First-principles data

- GaSe, sheet: DFT (PBEsol) ionization potential (IP) 5.9 eV
- PbHgBr4, nanosheet, constrained to the CdHgBr4 lattice: WC ionization potential (IP) 6.6 eV
- NiBr2, nanosheet: DFT (PBEsol) ionization potential (IP) 5.7 eV
- ZrS2, sheet, +1.5% uniaxial strain along a shortest lattice vector: SCAN ionization potential (IP) 6.8 eV
- ZrSnN2Cl2, nanosheet, both in-plane lattice constants changed by -1%: HSE06@PBE ionization potential (IP) 7.8 eV
- GeBiSbTe4, nanosheet, uniaxially strained by +0.75% along a shortest lattice vector: DFT (PBE) ionization potential (IP) 5.1 eV
- TlBr, sheet, +1.6% biaxial strain in its plane: PW91 ionization potential (IP) 5.6 eV
- SnPtSe4, nanosheet, both in-plane lattice constants changed by +2%: DFT (PBEsol) ionization potential (IP) 5.6 eV
- NbS2Cl2, sheet: DFT (PBEsol) ionization potential (IP) 5.6 eV
- ordered W0.5Mo0.5Se2, nanosheet, constrained to the WMoS4 lattice: DFT (PBEsol) ionization potential (IP) 5.1 eV
- CdGeI6, nanosheet, both in-plane lattice constants changed by +0.8%: DFT (PBE) ionization potential (IP) 6.0 eV
- Sb2S3, nanosheet, uniaxial strain ε_yy = -2%, y in-plane and ⊥ shortest lattice vector: DFT-LDA ionization potential (IP) 5.5 eV
- SnS2, nanosheet, both in-plane lattice constants changed by +4%: DFT (PBEsol) ionization potential (IP) 7.0 eV
- ordered Sn0.5Ge0.5Bi2Te4, nanosheet: PW91 ionization potential (IP) 4.9 eV
- Ge2MoCrTe6, sheet, -1% biaxial strain in its plane: DFT (PBEsol) ionization potential (IP) 5.0 eV
- WPCl, nanosheet: hybrid DFT (HSE06) (remark: doubtful) ionization potential (IP) 6.9 eV
- ordered HfTe1.5S1.5, nanosheet, both in-plane lattice constants changed by +2%: DFT (r2SCAN) (remark: doubtful) ionization potential (IP) 4.8 eV
- HfSe2, sheet: DFT (PBEsol) ionization potential (IP) 5.5 eV
- SnO, nanosheet, both in-plane lattice constants changed by +3%: DFT (PBEsol) ionization potential (IP) 5.2 eV
- PdTe2, nanosheet, both in-plane lattice constants changed by -2%: DFT (PBEsol) ionization potential (IP) 5.1 eV
- GeSb2Te4, nanosheet: rev-vdW-DF2 (remark: doubtful) ionization potential (IP) 4.8 eV
- W3S5Se, nanosheet, ε_xx = +2.25%, other strain components zero, x ∥ shortest lattice vector: HSE06@PBE (remark: doubtful) ionization potential (IP) 5.6 eV
- Cd2PCl, nanosheet, uniaxial strain ε_yy = +2.4%, y in-plane and ⊥ shortest lattice vector: MS2 (remark: doubtful) ionization potential (IP) 4.5 eV
- WSeS, nanosheet, ε_xx = +2.25%, other strain components zero, x ∥ shortest lattice vector: LAK (remark: doubtful) ionization potential (IP) 5.4 eV
- B3P2N, sheet: RPBE ionization potential (IP) 4.4 eV
- MoSeTe, sheet: DFT (PBEsol) (remark: doubtful) ionization potential (IP) 4.8 eV
- In3Ga3S2Se4, sheet: DFT (PBEsol) (remark: doubtful) ionization potential (IP) 6.0 eV
- BiSbSTe2, nanosheet: DFT (PBE) (remark: doubtful) ionization potential (IP) 5.0 eV
- ordered In0.5Ga0.5Se, nanosheet, both in-plane lattice constants changed by +1.5%: LAK (remark: doubtful) ionization potential (IP) 6.2 eV
- Sb2Te3, nanosheet: RPBE ionization potential (IP) 5.0 eV
- HfSn3Se6S2, nanosheet, both in-plane lattice constants changed by -1.5%: DFT (PBE) ionization potential (IP) 5.8 eV
- TiF3, nanosheet, both in-plane lattice constants changed by -1%: HSEsol (remark: doubtful: this k-mesh is coarse for a metal) ionization potential (IP) 6.7 eV